Task: estimate the HSE result for Ga on In's site next to N on O's site in bixbyite In2O3 [Ia-3] (remark: the host may rearrange around Ga_In–N_O(+4)).
Answer: (4+/3+) level relative to the valence band maximum 0.72 eV and (4+/3+) level's depth below the conduction band minimum 1.88 eV

Q: What does DD-RSH-CAM give for C on O's site in AgAuO2 [P21/c] (remark: further charges may be stable)?
A: The (0/−) level relative to the valence band maximum is 1.58 eV and the (0/−) level's depth below the conduction band minimum is 0.71 eV.